Simulation summary

Task: estimate the RPBE against the same mixture result for Ag5CaP [P4/nmm, tetragonal] (compare: mixture).
Answer: E_RPBE(compound) − E_RPBE(competing-phase mixture) 49 meV atom⁻¹

Q: What does RPBE against the same mixture give for CuSb3Zr2 [P-4m2, tetragonal] (compare: mixture)?
A: The E_RPBE(compound) − E_RPBE(competing-phase mixture) is 49 meV atom⁻¹.

Q: What does RPBE against the same mixture give for Cu2O2Sr [I41/amd, tetragonal] (compare: mixture)?
A: The E_RPBE(compound) − E_RPBE(competing-phase mixture) is -12 meV atom⁻¹.

Task: estimate the RPBE against the same mixture result for Li2PbSn2 [Cmmm, orthorhombic] (compare: mixture).
Answer: E_RPBE(compound) − E_RPBE(competing-phase mixture) 52 meV atom⁻¹

Q: What does RPBE against the same mixture give for BaCaPt [Pnma, orthorhombic] (compare: mixture)?
A: The E_RPBE(compound) − E_RPBE(competing-phase mixture) is 38 meV atom⁻¹.

Task: estimate the RPBE against the same mixture result for NiCu5Al6 [P-3m1] (compare: mixture).
Answer: E_RPBE(compound) − E_RPBE(competing-phase mixture) 53 meV atom⁻¹